DFT results

SOGGA predicts that a Sn atom occupying a Zn lattice site in zinc orthosilicate-II (sublattice concentration 1/8) (remark: doubtful: it includes the strain energy of another functional's geometry) has a substitution energy of 1.6 eV.
PBEsol+DMFT predicts that a Ga atom occupying a Ge lattice site in Mn2Ge in P63/mmc (sublattice concentration 1/12) has a largest screened d-shell local moment in the paramagnetic phase of 2.648 Bohr magnetons and a maximum instantaneous local moment of a d shell of 3.028 Bohr magnetons.
GGA-PBEsol predicts that a Hg atom occupying an In lattice site in InGa2Sb3 in C2 (sublattice concentration 1/6) has a DOS near E_F (about ±0.4 eV) of 0.390 states/eV per atom.
HSE06 gives a (010)-oriented CoPt5 surface in Cmmm (slab thickness = 17.4 Å) a calculated bandgap of 0.0 eV.